DFT results

PBEsol gives Cd2 Se1 Te1 (#3) an avg. NN distance at the Cd site (4 neighbors) of 2.758 Å.
PBE gives HgCd7S6Se2 (Cm) an avg. NN distance at the Cd site (4 neighbors) of 2.597 Å.
PBE predicts that Cd3 Mg1 O4 (#8) has an avg. NN distance at the Cd site (4 neighbors) of 2.223 Å.
PBEsol gives Al3 Cd2 In1 Se8 (#5) an avg. NN distance at the Cd site (4 neighbors) of 2.644 Å.
r2SCAN+D3(BJ) predicts that Cd1 O2 Sn1 (#11) has an avg. NN distance at the Cd site (4 neighbors) of 2.299 Å.